Crystal; Symmetry; System; Method; Remark; Electron band mass [m₀]; expt.
PbS; Cmcm, #63; -; r2SCAN+rVV10; -; 0.25; PbS (Fm-3m): electron mass 0.1 m_e
CaBi2O6; P-31m, #162; biaxially strained by +1% in the (10-10) plane, cell otherwise fixed; mBJ; -; 0.57; -
Sn4SiS4Se6; P3m1, #156; -; HSE06+D3; -; 0.55; -
I2Br; C2; +1% uniaxial strain along [100]; HSE06+D3; doubtful: it relaxed to a cell whose proportions differ from the given one's by over 8%; 0.95; -
C6H14O5; C2, #5; pressurized to 4.5 GPa; DFT (LDA); -; 2.84; -
RbCl2; I4/mmm; +1.5% biaxial strain in the (110) plane; DFT-HSE06; -; 1.46; -
IBr3; P-1, #2; pressurized to 1 GPa; HSE06+D3; -; 0.36; -
C10H12O8; P-1, #2; -; BLYP+D3; doubtful; 5.93; -
Li5NI2; Immm, #71; -; DFT-HSE06; doubtful; 0.32; -
fcc Ar; -; pressurized to 1.5 GPa; r2SCAN+D3(BJ); -; 0.51; Ar (solid, Fm-3m) at ambient pressure: electron mass 0.5 m_e (from Wannier series of Xe impurity, impurity exciton spectra)
HfZrMo4O16; C2; -1% biaxial strain in the (001) plane; DFT-PBEsol; -; 1.60; -
BiOF; R-3m, #166; [1-100]–[0001] shear strain: +3%; r2SCAN+D4; -; 0.53; -
NaLi2AcBi2; P-3m1, #164; -; mBEEF; -; 0.37; -
BaSiSb2O8; C2/m, #12; -; BEEF-vdW; -; 0.45; -
Pb4SnSe3Te2; R-3m; -; r2SCAN+rVV10; doubtful; 0.14; -
MgWN2; P63/mmc; -; DFT (LDA); doubtful; 0.64; -